We ran transition-state theory with Eckart tunneling on PBE0-D3(BJ)//ωB97X-D3(BJ) on the gas-phase oxidative addition of H2S to Ru(dmbd)(CO)2 to give RuH(dmbd)(SH)(CO)2 (dmbd: 2,3-dimethylbutadiene) (remark: the same calculation in ωB97M-V missed its lab check on rates; overstated, as the saddle lies below the reactants; may be far slower at low pressure) and found that its log10 of the high-pressure-limit rate constant (cm³ molecule⁻¹ s⁻¹) at 100 °C is -9.7, its log10 of the high-pressure-limit rate constant (cm³ molecule⁻¹ s⁻¹) at 200 °C is -10.5, its log10 of the high-pressure-limit rate constant (cm³ molecule⁻¹ s⁻¹) at 300 °C is -11.0 and its log10 of the high-pressure-limit rate constant (cm³ molecule⁻¹ s⁻¹) at 400 °C is -11.4.
We ran transition-state theory with Eckart tunneling on CCSD(T)//ωB97X-D3(BJ) on the gas-phase protolysis AlH(CH3)2 + HBr → AlH(CH3)Br + CH4 (remark: the same calculation in ωB97M-V missed its lab check on rates; its basis overbinds saddles with such heavy atoms, so the barrier is probably too low) and found that its log10 of the high-pressure-limit rate constant (cm³ molecule⁻¹ s⁻¹) at 100 °C is -14.0, its log10 of the high-pressure-limit rate constant (cm³ molecule⁻¹ s⁻¹) at 200 °C is -13.8, its log10 of the high-pressure-limit rate constant (cm³ molecule⁻¹ s⁻¹) at 300 °C is -13.6 and its log10 of the high-pressure-limit rate constant (cm³ molecule⁻¹ s⁻¹) at 400 °C is -13.4.
When the reaction of Ta(CH3)3Cl2 with HCl to form Ta(CH3)2Cl3 and CH4 in the gas phase is calculated with transition-state theory with Eckart tunneling on r2SCAN-D4//ωB97X-D3(BJ) (remark: the same calculation in ωB97M-V missed its lab check on rates), the log10 of the high-pressure-limit rate constant (cm³ molecule⁻¹ s⁻¹) at 100 °C is -16.2, the log10 of the high-pressure-limit rate constant (cm³ molecule⁻¹ s⁻¹) at 200 °C is -15.5, the log10 of the high-pressure-limit rate constant (cm³ molecule⁻¹ s⁻¹) at 300 °C is -15.1 and the log10 of the high-pressure-limit rate constant (cm³ molecule⁻¹ s⁻¹) at 400 °C is -14.7.
We ran transition-state theory with Eckart tunneling on PW6B95-D3(BJ)//ωB97X-D3(BJ) on the reaction of SiCl(CH3)(NH2)2 with NH3 to form SiCl(NH2)3 and CH4 in the gas phase (remark: the same calculation in ωB97M-V missed its lab check on rates) and found that its log10 of the high-pressure-limit rate constant (cm³ molecule⁻¹ s⁻¹) at 100 °C is -36.3, its log10 of the high-pressure-limit rate constant (cm³ molecule⁻¹ s⁻¹) at 200 °C is -31.9, its log10 of the high-pressure-limit rate constant (cm³ molecule⁻¹ s⁻¹) at 300 °C is -28.9 and its log10 of the high-pressure-limit rate constant (cm³ molecule⁻¹ s⁻¹) at 400 °C is -26.8.
When the homogeneous gas reaction Si(CH3)4 + CF3 → Si(CH2)(CH3)3 + CHF3 (abstraction route) is calculated with transition-state theory with Eckart tunneling on PBE0-D3(BJ)//ωB97X-D3(BJ), the log10 of the high-pressure-limit rate constant (cm³ molecule⁻¹ s⁻¹) at 100 °C is -16.0, the log10 of the high-pressure-limit rate constant (cm³ molecule⁻¹ s⁻¹) at 200 °C is -15.5, the log10 of the high-pressure-limit rate constant (cm³ molecule⁻¹ s⁻¹) at 300 °C is -15.1 and the log10 of the high-pressure-limit rate constant (cm³ molecule⁻¹ s⁻¹) at 400 °C is -14.8.
When the exchange reaction RhCl3(g) + GeH4(g) → RhHCl2(g) + GeH3Cl(g) is calculated with transition-state theory with Eckart tunneling on r2SCAN-D4//ωB97X-D3(BJ) (remark: not checked against measurements; in ωB97M-V at 300 °C it's limited by collisions, so only an upper bound; a ground state's spin is unsure; needs a change of spin, so may be far slower; another path, which needs no crossing of spins, may set the rate; overstated, as the saddle lies below the reactants), the decadic logarithm of the infinite-pressure rate coefficient in cm³ s⁻¹ molecule⁻¹ for the triplet route at 100 °C is -9.5, the decadic logarithm of the infinite-pressure rate coefficient in cm³ s⁻¹ molecule⁻¹ for the triplet route at 200 °C is -9.5, the decadic logarithm of the infinite-pressure rate coefficient in cm³ s⁻¹ molecule⁻¹ for the triplet route at 300 °C is -9.4 and the decadic logarithm of the infinite-pressure rate coefficient in cm³ s⁻¹ molecule⁻¹ for the triplet route at 400 °C is -9.4.
When the vapor-phase conversion of RhF6 to Rh(CH3CH(CH3)O)F5 by protonolysis with CH3CH(CH3)OH (byproduct HF) is calculated with transition-state theory with Eckart tunneling on PW6B95-D3(BJ)//ωB97X-D3(BJ) (remark: the same calculation in ωB97M-V missed its lab check on rates; in ωB97M-V at 300 °C it's limited by collisions, so only an upper bound; needs a change of spin, so may be far slower; overstated, as the saddle lies below the reactants), the lg(k/cm³ molecule⁻¹ s⁻¹) for reaction on the quartet spin surface at 100 °C and p → ∞ is -9.5, the lg(k/cm³ molecule⁻¹ s⁻¹) for reaction on the quartet spin surface at 200 °C and p → ∞ is -9.5, the lg(k/cm³ molecule⁻¹ s⁻¹) for reaction on the quartet spin surface at 300 °C and p → ∞ is -9.5 and the lg(k/cm³ molecule⁻¹ s⁻¹) for reaction on the quartet spin surface at 400 °C and p → ∞ is -9.8.
We ran transition-state theory with Eckart tunneling on PW6B95-D3(BJ)//ωB97X-D3(BJ) on the reaction of Al(C2H5)F2 with HF to form AlF3 and C2H6 in the gas phase (remark: the same calculation in ωB97M-V missed its lab check on rates; overstated, as the saddle lies below the reactants) and found that its log10 of the high-pressure-limit rate constant (cm³ molecule⁻¹ s⁻¹) at 100 °C is -10.8, its log10 of the high-pressure-limit rate constant (cm³ molecule⁻¹ s⁻¹) at 200 °C is -11.3, its log10 of the high-pressure-limit rate constant (cm³ molecule⁻¹ s⁻¹) at 300 °C is -11.6 and its log10 of the high-pressure-limit rate constant (cm³ molecule⁻¹ s⁻¹) at 400 °C is -11.8.
When the gas-phase abstraction Si(OCH3)4 + O → Si(OCH2)(OCH3)3 + OH is calculated with transition-state theory with Eckart tunneling on PW6B95-D3(BJ)//ωB97X-D3(BJ), the log10 of the high-pressure-limit rate constant (cm³ molecule⁻¹ s⁻¹) at 100 °C is -11.2, the log10 of the high-pressure-limit rate constant (cm³ molecule⁻¹ s⁻¹) at 200 °C is -11.3, the log10 of the high-pressure-limit rate constant (cm³ molecule⁻¹ s⁻¹) at 300 °C is -11.3 and the log10 of the high-pressure-limit rate constant (cm³ molecule⁻¹ s⁻¹) at 400 °C is -11.3.
We ran transition-state theory with Eckart tunneling on r2SCAN-D4//ωB97X-D3(BJ) on the gas-phase ligand exchange MoH2(EtCp)2 + SiH3N(CH3)2 → MoH(N(CH3)2)(EtCp)2 + SiH4 (remark: not checked against measurements; part of the path wasn't followed, so the barrier may be higher) and found that its log10 of the high-pressure-limit rate constant (cm³ molecule⁻¹ s⁻¹) at 100 °C is -46.0, its log10 of the high-pressure-limit rate constant (cm³ molecule⁻¹ s⁻¹) at 200 °C is -39.9, its log10 of the high-pressure-limit rate constant (cm³ molecule⁻¹ s⁻¹) at 300 °C is -36.0 and its log10 of the high-pressure-limit rate constant (cm³ molecule⁻¹ s⁻¹) at 400 °C is -33.2.
We ran transition-state theory with Eckart tunneling on PW6B95-D3(BJ)//ωB97X-D3(BJ) (ωB97X-V for some structures) on the gas-phase ligand exchange WBr5 + Al(CH3)3 → W(CH3)Br4 + Al(CH3)2Br (remark: not checked against measurements; part of the path wasn't followed, so the barrier may be higher; overstated, as the saddle lies below the reactants; strong spin-orbit coupling is left out) and found that its log10 of the high-pressure-limit rate constant (cm³ molecule⁻¹ s⁻¹) at 100 °C is -10.4, its log10 of the high-pressure-limit rate constant (cm³ molecule⁻¹ s⁻¹) at 200 °C is -11.4, its log10 of the high-pressure-limit rate constant (cm³ molecule⁻¹ s⁻¹) at 300 °C is -12.0 and its log10 of the high-pressure-limit rate constant (cm³ molecule⁻¹ s⁻¹) at 400 °C is -12.4.
When the gas-phase abstraction Rh(EtCp)(chd) + CH3 → Rh(cyclo[C(CHCH3)CHCHCHCH])(chd) + CH4 (chd: 1,3-cyclohexadiene) is calculated with transition-state theory with Eckart tunneling on ωB97M-V//ωB97X-D3(BJ) (remark: not checked against measurements), the log10 of the high-pressure-limit rate constant (cm³ molecule⁻¹ s⁻¹) at 100 °C is -17.9, the log10 of the high-pressure-limit rate constant (cm³ molecule⁻¹ s⁻¹) at 200 °C is -17.0, the log10 of the high-pressure-limit rate constant (cm³ molecule⁻¹ s⁻¹) at 300 °C is -16.3 and the log10 of the high-pressure-limit rate constant (cm³ molecule⁻¹ s⁻¹) at 400 °C is -15.8.
We ran transition-state theory with Eckart tunneling on PW6B95-D3(BJ)//ωB97X-D3(BJ) on the gas-phase silylation SiH(N(CH3)2)3 + Si2H6 → CH3N(CH3)SiH(SiH3)N(CH3)CH3 + SiH3N(CH3)2 (remark: not checked against measurements) and found that its log10 of the high-pressure-limit rate constant (cm³ molecule⁻¹ s⁻¹) at 100 °C is -38.2, its log10 of the high-pressure-limit rate constant (cm³ molecule⁻¹ s⁻¹) at 200 °C is -33.5, its log10 of the high-pressure-limit rate constant (cm³ molecule⁻¹ s⁻¹) at 300 °C is -30.5 and its log10 of the high-pressure-limit rate constant (cm³ molecule⁻¹ s⁻¹) at 400 °C is -28.3.
When the gas-phase protolysis ScCp3 + CH3OH → Sc(CH3O)Cp2 + CpH is calculated with transition-state theory with Eckart tunneling on PW6B95-D3(BJ)//ωB97X-D3(BJ) (remark: the same calculation in ωB97M-V missed its lab check on rates; overstated, as the saddle lies below the reactants), the log10 of the high-pressure-limit rate constant (cm³ molecule⁻¹ s⁻¹) at 100 °C is -12.5, the log10 of the high-pressure-limit rate constant (cm³ molecule⁻¹ s⁻¹) at 200 °C is -12.9, the log10 of the high-pressure-limit rate constant (cm³ molecule⁻¹ s⁻¹) at 300 °C is -13.1 and the log10 of the high-pressure-limit rate constant (cm³ molecule⁻¹ s⁻¹) at 400 °C is -13.2.
We ran transition-state theory with Eckart tunneling on PBE0-D3(BJ)//ωB97X-D3(BJ) on the gas-phase oxidative addition CuCl + HBr → CuHBrCl (remark: the same calculation in ωB97M-V missed its lab check on rates; needs a change of spin, so may be far slower; may be far slower at low pressure; a path in another spin may be far faster) and found that its decadic logarithm of the infinite-pressure rate coefficient in cm³ s⁻¹ molecule⁻¹ for the triplet route at 100 °C is -39.8, its decadic logarithm of the infinite-pressure rate coefficient in cm³ s⁻¹ molecule⁻¹ for the triplet route at 200 °C is -33.7, its decadic logarithm of the infinite-pressure rate coefficient in cm³ s⁻¹ molecule⁻¹ for the triplet route at 300 °C is -29.7 and its decadic logarithm of the infinite-pressure rate coefficient in cm³ s⁻¹ molecule⁻¹ for the triplet route at 400 °C is -26.8.
When the gas-phase protolysis BBr3 + (CH3)3CNH2 → BBr2NHC(CH3)3 + HBr is calculated with transition-state theory with Eckart tunneling on PBE0-D3(BJ)//ωB97X-D3(BJ) (remark: the same calculation in ωB97M-V missed its lab check on rates; overstated, as the saddle lies below the reactants), the log10 of the high-pressure-limit rate constant (cm³ molecule⁻¹ s⁻¹) at 100 °C is -11.9, the log10 of the high-pressure-limit rate constant (cm³ molecule⁻¹ s⁻¹) at 200 °C is -12.6, the log10 of the high-pressure-limit rate constant (cm³ molecule⁻¹ s⁻¹) at 300 °C is -13.1 and the log10 of the high-pressure-limit rate constant (cm³ molecule⁻¹ s⁻¹) at 400 °C is -13.4.